Calculated properties

| Formula | Symmetry | System | Theory | Remark | Result |
|---|---|---|---|---|---|
| PbGe11Si2 | R3m | - | DFT (PBEsol) | - | energy of formation 0.1 eV per atom |
| TiSnTaS6 | P3m1 | uniaxial [11-20] strain of +0.5% | N12 | - | density of states within about 0.2 eV of the Fermi level 0.325 states/eV per atom |
| Sr2BiI | R-3m | - | PET-OMat-S (machine-learned potential) | - | lowest optical phonon at the zone centre (negative if imaginary) 37.49 cm⁻¹ |
| ScTi5N6 | C2/m | at 4 GPa | DFT (PBEsol) | - | volume 9 Å³ per atom |
| Sc2Ru6B | Fm-3m | - | DFT (PBEsol) | - | volume 14 Å³ per atom |
| WFeNi6 | P4/mmm | - | DFT-LDA | - | net moment 0.6 μB per atom |
| Zr2P2Te | Immm | - | HSE06 hybrid DFT | doubtful: it includes the strain energy of another functional's geometry | energy of formation -1.0 eV per atom |
| Zr2BAs | Cmcm | - | DFT (PBEsol) | - | lowest optical phonon at the zone centre (negative if imaginary) 76.72 cm⁻¹ |
| ordered HfSnS2.5Se1.5 | Pm | - | SCAN | doubtful: it includes the strain energy of another functional's geometry | energy of formation -1.0 eV per atom |
| C6H10Cl4N4Pt | P-1 | pressurized to 1.5 GPa | HSE06+D3 | - | calculated band gap 3.9 eV |
| C7H3F2As | P21/m | - | r²SCAN+D3(BJ) | - | shear modulus (Hill average) 3.04 GPa; Young's modulus (Hill average) 8.05 GPa; Poisson's ratio (Hill average) 0.325 |
| Al2Ti2O7 | C2/c | pressurized to 6 GPa | DD-RSH-CAM | - | calculated band gap 6.8 eV |